Al3Au9Sr [C2/m]
functional: DFT-r2SCAN
resistivity–mean free path product along the worst axis: 18.4 ×10⁻¹⁶ Ω m²

Y6Si2TeS3 [C2/m]
functional: DFT-r2SCAN
resistivity–mean free path product along the worst axis: 40.2 ×10⁻¹⁶ Ω m²

Rh3Ni4Co2 [P-1]
functional: DFT-r2SCAN
resistivity–mean free path product along the worst axis: 12.6 ×10⁻¹⁶ Ω m²
spin polarization of the current: 63 %

Ta6ScC3S6 [C2/m]
functional: DFT-r2SCAN
resistivity–mean free path product along the worst axis: 151 ×10⁻¹⁶ Ω m²

Y5Cu4Zn [P4/mmm]
functional: DFT-r2SCAN
resistivity–mean free path product along the worst axis: 16.8 ×10⁻¹⁶ Ω m²

Co5Ir [Pmmn]
functional: DFT-r2SCAN
resistivity–mean free path product along the worst axis: 8.88 ×10⁻¹⁶ Ω m²
spin polarization of the current: 15 %

Ni12Mn3Si [P4/mmm]
functional: DFT-r2SCAN
resistivity–mean free path product along the worst axis: 15.7 ×10⁻¹⁶ Ω m²
spin polarization of the current: 56 %

Al2Cu3La [Cmcm]
functional: DFT-r2SCAN
resistivity–mean free path product along the worst axis: 20.6 ×10⁻¹⁶ Ω m²

PuNi3-type Ni3Y
functional: DFT-r2SCAN
resistivity–mean free path product along the worst axis: 20.7 ×10⁻¹⁶ Ω m²
spin polarization of the current: 6 %

Pt4Mg [I4/m]
functional: DFT-r2SCAN
resistivity–mean free path product along the worst axis: 15.3 ×10⁻¹⁶ Ω m²
spin polarization of the current: 7 %

AlAg6F12 [R-3]
functional: DFT-r2SCAN
resistivity–mean free path product along the worst axis: 595 ×10⁻¹⁶ Ω m²
spin polarization of the current: -100 %

Ti3V2Zn [P4/mmm]
functional: DFT-r2SCAN
resistivity–mean free path product along the worst axis: 47.4 ×10⁻¹⁶ Ω m²

Al3NiHf [Pnma]
functional: DFT-r2SCAN
resistivity–mean free path product along the worst axis: 33.3 ×10⁻¹⁶ Ω m²

Zn4Au5Pd [P4/mmm]
functional: DFT-r2SCAN
resistivity–mean free path product along the worst axis: 11.3 ×10⁻¹⁶ Ω m²

Au2Pd8Te [C2/m]
functional: DFT-r2SCAN
resistivity–mean free path product along the worst axis: 15.9 ×10⁻¹⁶ Ω m²

Rh3La [R-3m]
functional: DFT-r2SCAN
resistivity–mean free path product along the worst axis: 14.1 ×10⁻¹⁶ Ω m²

GaCu3Pt12 [P4/mmm]
functional: DFT-r2SCAN
resistivity–mean free path product along the worst axis: 10.4 ×10⁻¹⁶ Ω m²

HfPu2Li3Se6 [C2/m]
functional: DFT-r2SCAN
resistivity–mean free path product along the worst axis: 324 ×10⁻¹⁶ Ω m²
spin polarization of the current: 100 %

Zn15Pd [P-6m2]
functional: DFT-r2SCAN
resistivity–mean free path product along the worst axis: 13.6 ×10⁻¹⁶ Ω m²

Ni7Sr3B2 [R-3m]
functional: DFT-r2SCAN
resistivity–mean free path product along the worst axis: 53.6 ×10⁻¹⁶ Ω m²

PdSr2Si2 [C2/m]
functional: DFT-r2SCAN
resistivity–mean free path product along the worst axis: 104 ×10⁻¹⁶ Ω m²

GaZr5 [Cmmm]
functional: DFT-r2SCAN
resistivity–mean free path product along the worst axis: 16.0 ×10⁻¹⁶ Ω m²

W2Mn3Fe [R-3m]
functional: DFT-r2SCAN
resistivity–mean free path product along the worst axis: 27.5 ×10⁻¹⁶ Ω m²

Ga4ZnPt3Y2 [P-4m2]
functional: DFT-r2SCAN
resistivity–mean free path product along the worst axis: 33.8 ×10⁻¹⁶ Ω m²